DFT results

Calculations on Al(C<sub>2</sub>H<sub>5</sub>)F<sub>2</sub>(a) → Al(C<sub>2</sub>H<sub>5</sub>)F(a) + F(a) on the Al-terminated (10-11) face of Ni<sub>2</sub>Al<sub>3</sub> with harmonic transition-state theory on r²SCAN+rVV10//rev-vdW-DF2 (remark: the same calculation in rev-vdW-DF2 missed its lab check on barriers) yield a log10 of the forward rate constant in s⁻¹ (200 °C) of 7.0, a log10 of the forward rate constant in s⁻¹ (300 °C) of 8.1, a log10 of the forward rate constant in s⁻¹ (400 °C) of 8.9, a log10 of the backward rate constant in s⁻¹ (300 °C, per site at unit coverages) of 10.7 and a log10 of the reaction probability per collision from the gas (300 °C) of 0.0. Calculations on SiF<sub>3</sub>I* dissociation to SiF<sub>2</sub>I* and F* on Mo/Si-terminated t-MoSi<sub>2</sub>(110) with harmonic transition-state theory on optB88-vdW//rev-vdW-DF2 (remark: the same calculation in rev-vdW-DF2 missed its lab check on barriers; only an estimate, as no saddle converged) yield a log10 of the forward rate constant in s⁻¹ (200 °C) of 8.0, a log10 of the forward rate constant in s⁻¹ (300 °C) of 8.8, a log10 of the forward rate constant in s⁻¹ (400 °C) of 9.4, a log10 of the backward rate constant in s⁻¹ (300 °C, per site at unit coverages) of 0.1 and a log10 of the reaction probability per collision from the gas (300 °C) of -0.5. Calculations on the reaction RhCl(CO)2* → RhCl(CO)* + CO* on Al/Rh-terminated RhAl(110) precovered with 11.9 H per nm² (1.01 nm² cell) with harmonic transition-state theory on rev-vdW-DF2 (remark: this method missed its lab check on clean surfaces' barriers; the saddle has no imaginary mode on a rigid slab; may be too fast, as any rise to the separated fragments isn't counted) yield a log10 of the forward rate constant in s⁻¹ (200 °C) of 2.9, a log10 of the forward rate constant in s⁻¹ (300 °C) of 4.7, a log10 of the forward rate constant in s⁻¹ (400 °C) of 5.9 and a log10 of the reaction probability per collision from the gas (300 °C, if the layer doesn't block it) of 0.0. With harmonic transition-state theory on optB88-vdW//rev-vdW-DF2, we obtain for O abstraction from HCOOH* to give CHOH* and O* on Mo(321) bearing 1.2 PhEt per nm² (1.67 nm² cell, PhEt: ethylbenzene) (remark: the same calculation in rev-vdW-DF2 missed its lab check on clean surfaces' barriers) a log10 of the forward rate constant in s⁻¹ (200 °C) of 9.9, a log10 of the forward rate constant in s⁻¹ (300 °C) of 10.4, a log10 of the forward rate constant in s⁻¹ (400 °C) of 10.8 and a log10 of the backward rate constant in s⁻¹ (300 °C, per site at unit coverages) of -0.7. Calculations on the reaction NiCp(NO)* → Ni(cyclo[CCHCHCHCH])(NO)* + H* on Ni/Si-terminated NiSi(111) precovered with 7.8 Ni per nm² (1.16 nm² cell) with harmonic transition-state theory on optB88-vdW//rev-vdW-DF2 (remark: the same calculation in rev-vdW-DF2 missed its lab check on clean surfaces' barriers; may be too fast, as any rise to the separated fragments isn't counted) yield a log10 of the forward rate constant in s⁻¹ (200 °C) of 5.0, a log10 of the forward rate constant in s⁻¹ (300 °C) of 6.3, a log10 of the forward rate constant in s⁻¹ (400 °C) of 7.2 and a log10 of the reaction probability per collision from the gas (300 °C) of 0.0. Calculations on the reaction HCOOH* → HCO* + OH* on Ru(0001) precovered with 1.9 chd per nm² (1.59 nm² cell, chd: 1,3-cyclohexadiene) with harmonic transition-state theory on r²SCAN+rVV10//rev-vdW-DF2 (remark: the same calculation in rev-vdW-DF2 missed its lab check on clean surfaces' barriers) yield a log10 of the forward rate constant in s⁻¹ (200 °C) of 11.0, a log10 of the forward rate constant in s⁻¹ (300 °C) of 11.3 and a log10 of the forward rate constant in s⁻¹ (400 °C) of 11.4. With harmonic transition-state theory on RPBE//rev-vdW-DF2, we obtain for the transfer of hfac from adsorbed SiOC(CF<sub>3</sub>)(CHC(CF<sub>3</sub>)(O)) to the Rh(100) surface to leave an adsorbed Si atom (hfac: hexafluoroacetylacetonate) (remark: the barrier may be too low, as DFT didn't follow the whole path) a log10 of the forward rate constant in s⁻¹ (200 °C) of 5.8, a log10 of the forward rate constant in s⁻¹ (300 °C) of 7.1, a log10 of the forward rate constant in s⁻¹ (400 °C) of 8.0 and a log10 of the backward rate constant in s⁻¹ (300 °C, per site at unit coverages) of 5.6. Calculations on the reaction Ta(NH2)Cp(CO)3* → TaCp(CO)3* + NH2* on N-terminated ε-TaN(10-11) with harmonic transition-state theory on optB88-vdW//rev-vdW-DF2 (remark: the same calculation in rev-vdW-DF2 missed its lab check on barriers) yield a log10 of the forward rate constant in s⁻¹ (200 °C) of 12.7, a log10 of the forward rate constant in s⁻¹ (300 °C) of 12.7, a log10 of the forward rate constant in s⁻¹ (400 °C) of 12.7 and a log10 of the backward rate constant in s⁻¹ (300 °C, per site at unit coverages) of -4.2. Calculations on the step IrCl(CO)<sub>3</sub>* + B* → Ir(CO)<sub>3</sub>* + BCl* on Ir(111) with a preadsorbed B coverage of 21.3 nm⁻² (1.03 nm² cell) with harmonic transition-state theory on r²SCAN+rVV10//rev-vdW-DF2 (remark: the same calculation in rev-vdW-DF2 missed its lab check on clean surfaces' barriers; the surface itself rearranges; an adsorbed state may be short-lived; the search may have missed a lower arrangement of the layer; may be too fast, as any rise to the separated fragments isn't counted) yield a log10 of the forward rate constant in s⁻¹ (200 °C, per site at unit coverages) of 2.5, a log10 of the forward rate constant in s⁻¹ (300 °C, per site at unit coverages) of 4.7 and a log10 of the forward rate constant in s⁻¹ (400 °C, per site at unit coverages) of 6.2. Calculations on the reaction Ti(N(CH3)2)3(Cp)* → Ti(N(CH3)2)2(Cp)* + N(CH3)2* on Si-terminated C54-TiSi2(111) precovered with 3.3 N(CH3)2 per nm² (1.82 nm² cell) with harmonic transition-state theory on rev-vdW-DF2 (remark: this method missed its lab check on clean surfaces' barriers; may be too fast, as any rise to the separated fragments isn't counted) yield a log10 of the forward rate constant in s⁻¹ (200 °C) of -9.3, a log10 of the forward rate constant in s⁻¹ (300 °C) of -5.8, a log10 of the forward rate constant in s⁻¹ (400 °C) of -3.3 and a log10 of the reaction probability per collision from the gas (300 °C, if the layer doesn't block it) of -18.6. With harmonic transition-state theory on r²SCAN+rVV10//rev-vdW-DF2, we obtain for the surface reaction Hf(NH)Br<sub>3</sub>(ads) + H(ads) → Hf(NH)Br<sub>2</sub>(ads) + HBr(ads) on Hf/N-terminated HfN(100) (remark: the same calculation in rev-vdW-DF2 missed its lab check on barriers; close to its periodic image, so may depend on the cell's size; freeing the products takes more than this barrier; the path's real top is probably higher; probably too high; only an estimate, as no saddle converged; a reactant or product has no intact minimum) a log10 of the forward rate constant in s⁻¹ (200 °C, per site at unit coverages) of -19.4, a log10 of the forward rate constant in s⁻¹ (300 °C, per site at unit coverages) of -13.4 and a log10 of the forward rate constant in s⁻¹ (400 °C, per site at unit coverages) of -9.2. Calculations on the reaction AlH3(N(CH3)3)* → AlH3* + N(CH3)3* on Al/Cu-terminated θ-CuAl2(101) with harmonic transition-state theory on r²SCAN+rVV10//rev-vdW-DF2 (remark: the same calculation in rev-vdW-DF2 missed its lab check on barriers; a bond is so stretched that an adsorbate may be little more than its pieces; the barrier may be far too high, as the path may not begin at the reactant's lowest pose; it probably has a faster way to split) yield a log10 of the forward rate constant in s⁻¹ (200 °C) of 5.4, a log10 of the forward rate constant in s⁻¹ (300 °C) of 6.9 and a log10 of the forward rate constant in s⁻¹ (400 °C) of 7.9. Calculations on the dissociation of Al(CH<sub>3</sub>CH(CH<sub>2</sub>)CH<sub>3</sub>)2(acac)* into Al(CH<sub>3</sub>CH(CH<sub>2</sub>)CH<sub>3</sub>)(acac)* and CH<sub>3</sub>CH(CH<sub>2</sub>)CH<sub>3</sub>* on Al/Ru-terminated RuAl(110) (acac: acetylacetonate) with harmonic transition-state theory on optB88-vdW//rev-vdW-DF2 (remark: the same calculation in rev-vdW-DF2 missed its lab check on barriers) yield a log10 of the forward rate constant in s⁻¹ (200 °C) of 4.8, a log10 of the forward rate constant in s⁻¹ (300 °C) of 6.2, a log10 of the forward rate constant in s⁻¹ (400 °C) of 7.2, a log10 of the backward rate constant in s⁻¹ (300 °C, per site at unit coverages) of 1.9 and a log10 of the reaction probability per collision from the gas (300 °C) of 0.0. Calculations on CH<sub>3</sub>CHCHC* → CH<sub>2</sub>CHCHC* + H* on Co(0001) with harmonic transition-state theory on RPBE//rev-vdW-DF2 yield a log10 of the forward rate constant in s⁻¹ (200 °C) of 7.3, a log10 of the forward rate constant in s⁻¹ (300 °C) of 8.2, a log10 of the forward rate constant in s⁻¹ (400 °C) of 8.9 and a log10 of the backward rate constant in s⁻¹ (300 °C, per site at unit coverages) of 7.3. With harmonic transition-state theory on optB88-vdW//rev-vdW-DF2, we obtain for the reaction Al(C2H5)3* → Al(C2H5)2* + C2H5* on Al/Sc-terminated Al3Sc(111) precovered with 2.5 (MeCp) per nm² (2.03 nm² cell) (remark: the same calculation in rev-vdW-DF2 missed its lab check on clean surfaces' barriers; the surface itself rearranges; the layer rearranges into a higher form than its reference, and a lower one may exist; may include a further rebuilding of the surface; may be too fast, as any rise to the separated fragments isn't counted) a log10 of the forward rate constant in s⁻¹ (200 °C) of -2.2, a log10 of the forward rate constant in s⁻¹ (300 °C) of 0.0 and a log10 of the forward rate constant in s⁻¹ (400 °C) of 1.6. With harmonic transition-state theory on RPBE//rev-vdW-DF2, we obtain for the surface dissociation step SiH<sub>2</sub>Cl<sub>2</sub>* + * → SiH<sub>2</sub>Cl* + Cl* on Co/Si-terminated CoSi<sub>2</sub>(110) (remark: it probably has a faster way to split; the reactant is unbound in this method, so this means little) a log10 of the forward rate constant in s⁻¹ (200 °C) of 4.4, a log10 of the forward rate constant in s⁻¹ (300 °C) of 5.7 and a log10 of the forward rate constant in s⁻¹ (400 °C) of 6.7.